Computed values

compound & symmetry & method & remark & ΔE$_f$ [eV per atom] \\
\hline
GaY$_3$ & P4/mmm, No. 123 & r2SCAN & - & -0.33 \\
ZrNbS3Te & P3m1 & r²SCAN+rVV10 & - & -1.28 \\
InCoMn$_2$ & F-43m, No. 216 & AM05 & not the ground state & 0.25 \\
AgAuSc$_2$ & P4/mmm, No. 123 & LDA & doubtful: it includes the strain energy of another functional's geometry & -0.58 \\
Ni$_2$AgMo & Pmm2, No. 25 & r2SCAN & - & 0.31 \\
Y$_2$SeS & R3m, No. 160 & LDA & - & -2.15 \\
VNbCSn & P-3m1, No. 164 & PBEsol & - & -0.48 \\
AlIn$_3$SbP$_3$ & Pm, No. 6 & PET-OMAD-S (machine-learned potential) & - & -0.19 \\
Co$_4$P$_4$Se$_3$S & R3, No. 146 & LDA & doubtful: it includes the strain energy of another functional's geometry & -0.57 \\
HgTa$_3$ & Pm-3n, No. 223 & HSE06 & - & 0.22 \\
HgCdMg$_3$SeTe$_4$ & Cm, No. 8 & vdW-DF-cx & - & -0.64 \\
Ag$_3$Pd$_2$ & C2/m, No. 12 & rVV10 & doubtful: it includes the strain energy of another functional's geometry & -0.05 \\
NaYS2 & P-3m1 & PET-OMAD-S (machine-learned potential) & - & -1.85 \\
Ga$_3$PSb$_2$ & Imm2, No. 44 & PET-OMat-S (machine-learned potential) & - & -0.20 \\
Al$_2$PtTi$_6$ & P-62m, No. 189 & PBEsol & - & -0.42 \\
Hf$_2$SSe$_3$ & P-3m1, No. 164 & r2SCAN & doubtful: it includes the strain energy of another functional's geometry & -1.61 \\
Pd3Cd2 & I4/mmm & PBEsol & - & -0.35 \\
AgCdScY & F-43m, No. 216 & rSCAN & - & -0.33 \\
AlNiTa & P-6m2, No. 187 & MACE-MPA-0 (machine-learned potential) & - & -0.31 \\
WNi2 & P6/mmm & LDA & - & -0.09 \\
CdMgLi$_2$Sb$_2$ & P-4m2, No. 115 & PBEsol & - & -0.46 \\
Zn$_3$CdTe$_4$ & P-4m2, No. 115 & r2SCAN & - & -0.56 \\
Cu$_4$CdCa & F-43m, No. 216 & MS2 & doubtful: it includes the strain energy of another functional's geometry & -0.11 \\
Cu$_2$Ta$_3$ZrHf$_2$ & I4mm, No. 107 & PET-OMat-S (machine-learned potential) & - & 0.09 \\